Simulation summary

With r²SCAN+rVV10, we obtain for PuSn2I6 (No. 12) a site-resolved magnetic moment (Pu) of 5.55 μ_B. With r²SCAN, we obtain for LaNiPdAs2 (No. 129) an average interband dielectric loss factor ε″ over the 800–2500 nm band of 32. Calculations on VRh5Al4 (P4/mmm) with r²SCAN yield a V-site V_zz of 1.21 ×10²¹ V/m², an electric field gradient asymmetry η at the vanadium nucleus of 0.04, an abs(C_Q) for V of 1.52 MHz and a highest ν_NQR(V) of 0.325 MHz. Calculations on Fr2(OH)Cl (No. 11) with r²SCAN+rVV10 yield a ΔE_f of -1.73 eV atom⁻¹. With r²SCAN, we obtain for AgCrZrS4 (No. 10) a conduction-band effective mass of 0.68 m_0. With r²SCAN, we obtain for ZnSnAsP (I212121) a Zn-site V_zz of 1.54 ×10²¹ V/m², an electric field gradient asymmetry η at the zinc nucleus of 0.78, an abs(C_Q) for Zn of 4.54 MHz, a highest ν_NQR(Zn) of 1.25 MHz, a Sn-site V_zz of -1.54 ×10²¹ V/m² and an electric field gradient asymmetry η at the tin nucleus of 0.54. With r²SCAN, we obtain for MnAgAu2 (No. 119) a minimum silver–gold bond distance d_min of 2.86 angstrom and a minimum manganese–gold bond distance d_min of 2.86 angstrom. Calculations on Rb2VCl4F2 (No. 12) with HSE06 yield a computed lowest direct bandgap of 3.01 eV. With r²SCAN, we obtain for CaY2AgAu2Al3 (No. 38) a mean atoms-in-molecules (AIM) basin volume for Ca of 13.3 Å3, a mean atoms-in-molecules (AIM) basin volume for Y of 16.0 Å3, a mean atoms-in-molecules (AIM) basin volume for Ag of 29.9 Å3, a mean atoms-in-molecules (AIM) basin volume for Au of 33.1 Å3 and a mean atoms-in-molecules (AIM) basin volume for Al of 16.1 Å3. With r²SCAN+rVV10 shifted to the HSE06 gap, we obtain for C9H9ClN2O2 (P-1) a RI (long-wavelength limit) of 1.89, a high-frequency dielectric constant ε_∞ of 3.56, an index of refraction at 589 nm of 2.00, a long-wavelength refractive-index anisotropy of 0.627, a 589 nm birefringence of 0.804 and an Abbe value of 9.1. Calculations on LaPdAg (No. 51) with r²SCAN yield a ΔE_f of -0.58 eV atom⁻¹. With r²SCAN, we obtain for AgAl6 (No. 148) a lightness (L*) of 93, a redness (a*) of -1, a b* (CIELAB color) of -1 and a C* of 1. With r²SCAN, we obtain for Sc4CoNi2Cu (No. 166) a minimum scandium–nickel bond distance d_min of 2.69 angstrom, a minimum scandium–cobalt bond distance d_min of 2.70 angstrom and a minimum scandium–copper bond distance d_min of 2.76 angstrom. With r²SCAN, we obtain for ordered SrMg0.5Zn0.5 (No. 123) a G of 14.9 GPa, a Young's modulus of 36.9 GPa, a Poisson's ratio (μ) of 0.24, a crystallographic density D_x of 3.34 g/cm3, a B of 23.6 GPa and a universal anisotropy index (5G_V/G_R + K_V/K_R − 6) of 0.93. Calculations on Pd3AgHg2 (No. 65) with r²SCAN yield a lightness (L*) of 79, a redness (a*) of 0.00, a b* (CIELAB color) of 3 and a C* of 3. Calculations on pyrite-type SiN2 with r²SCAN yield an occupation n_3p per Si atom of 1.2, a centroid of the occupied Si 3p PDOS (E_VBM = 0) of -5.22 eV, an occupation n_2p per N atom of 3.9 and a centroid of the occupied N 2p PDOS (E_VBM = 0) of -4.62 eV. Calculations on ordered Ba0.5Sr0.5PdZn (No. 164) with r²SCAN yield a G of 19.8 GPa, a Young's modulus of 52.5 GPa, a Poisson's ratio (μ) of 0.33, a crystallographic density D_x of 6.24 g/cm3, a B of 48.7 GPa and a universal anisotropy index (5G_V/G_R + K_V/K_R − 6) of 0.33. Calculations on Hf2ZrPd4As4 (No. 6) with r²SCAN yield a C44 of 55.5 GPa, a C55 of 50.3 GPa, a C66 of 72.6 GPa, a C15 of 3.5 GPa, a C25 of 0.4 GPa and a C35 of 6.9 GPa. Calculations on Sr2AlSn (No. 11) with r²SCAN yield a ΔE_f of -0.55 eV atom⁻¹. With r²SCAN+rVV10, we obtain for Na2TlBiBr6 (No. 146) a conduction-band effective mass of 1.80 m_0. Calculations on BaRh5Sb3 (No. 63) with r²SCAN yield a Ba-site V_zz of 2.98 ×10²¹ V/m², an electric field gradient asymmetry η at the barium nucleus of 0.53, an abs(C_Q) for Ba of 17.0 MHz and a highest ν_NQR(Ba) of 8.88 MHz. Calculations on KPbLaBr6 (P-31c) with r²SCAN+rVV10 yield a minimum lanthanum–bromine bond distance d_min of 2.95 angstrom, a minimum lead–bromine bond distance d_min of 3.02 angstrom and a minimum potassium–bromine bond distance d_min of 3.25 angstrom. Calculations on SrAl2Te4 (No. 87) with r²SCAN+rVV10 yield a mean atomic volume of 34.0 Å³ per atom. Calculations on La6Rh3Zn (No. 11) with r²SCAN yield a (ρλ)_max (worst transport axis) of 56.8 ×10⁻¹⁶ Ω m².